OFR2 predicts that Y$_6$As$_2$PSb$_3$ (No. 12) has a near-Fermi-level density of states (DOS, window half-width ≈ 0.4 eV) of 0.157 states/eV per atom.